DFT results

At the hybrid DFT (HSE06) level, BaIrSiO6 (P312) shows a V/N of 13.7 Å3/atom. According to DFT-PBEsol, BeAg2SnTe3Se (P1) has a V/N of 27.9 Å3/atom.